Simulation summary

r2SCAN+rVV10 predicts that tetragonal CuInSe2 (110)/cubic Ge (110) (remark: this method missed its lab check) has a conduction band lineup (CuInSe2 measured from Ge) of -0.79 eV. In the lab, the interface of Ge with CuInSe2 shows a conduction band offset of 0.25 eV (in size, amorphous Ge on fractured CuInSe2, staggered gaps, photoemission).
r2SCAN+rVV10 predicts that zinc-blende BeTe (110)/tetragonal CuInSe2 (110) (remark: this method missed its lab check) has a conduction band lineup (BeTe measured from CuInSe2) of 1.80 eV.
r2SCAN+rVV10 predicts that cubic AlAs (100)/zinc-blende BeTe (100), lattice match 2 (remark: this method missed its lab check) has a conduction band lineup (AlAs measured from BeTe) of -1.04 eV.
HSE06 predicts that I-42d CuInSe2(110) on I-42d CuAlTe2(110) (remark: this method missed its lab check) has a conduction band lineup (CuInSe2 measured from CuAlTe2) of -1.66 eV.
HSE06 gives cubic AlP (110)/cubic GaP (110) (remark: this method missed its lab check) a conduction band lineup (AlP measured from GaP) of -0.53 eV.
r2SCAN+rVV10 with HSE06 band edges predicts that F-43m AlP(110) on Fd-3m Ge(110) (remark: this method missed its lab check) has a conduction band lineup (AlP measured from Ge) of -0.37 eV.
r2SCAN+rVV10 with dielectric-dependent hybrid r2SCAN band edges predicts that cubic InAs (110)/cubic AlSb (110) (remark: this method missed its lab check) has a conduction band lineup (InAs measured from AlSb) of -1.53 eV. Experiment gives the interface of AlSb with InAs a conduction band offset of 1.35 eV (AlSb's edge is the higher, InAs Gamma minimum to AlSb X minima).
r2SCAN+rVV10 with HSE06 band edges gives cubic Si (100)/cubic Ge (100), lattice match 2 (remark: this method missed its lab check) a conduction band lineup (Si measured from Ge) of -0.46 eV. Experimentally, the interface of Si with Ge has a conduction band offset of 0.26 eV (in size, capacitance-voltage).
r2SCAN+rVV10 with dielectric-dependent hybrid r2SCAN band edges gives cubic ZnS (110)/cubic BeSe (110) (remark: this method missed its lab check) a conduction band lineup (ZnS measured from BeSe) of -0.50 eV.
r2SCAN+rVV10 with HSE06 band edges predicts that cubic AlSb (100)/cubic GaSb (100), lattice match 2 (remark: this method missed its lab check) has a conduction band lineup (AlSb measured from GaSb) of 0.44 eV. When the interface of GaSb with AlSb is measured, the conduction band offset is 0.5 eV (in size, superlattice, photoemission).
r2SCAN+rVV10 with dielectric-dependent hybrid r2SCAN band edges gives cubic Si (110)/cubic GaP (110) (remark: this method missed its lab check) a conduction band lineup (Si measured from GaP) of -0.74 eV. As measured, the interface of Si with GaP has a conduction band offset of 0.33 eV (in size, (110) face, amorphous or crystalline Si on GaP(110), photoemission).
r2SCAN+rVV10 with HSE06 band edges gives cubic Ge (110)/cubic InP (110) (remark: this method missed its lab check) a conduction band lineup (Ge measured from InP) of 0.17 eV. In the lab, the interface of Ge with InP shows a conduction band offset of 0.04 eV (in size, (110) face, amorphous Ge overlayer, photoemission).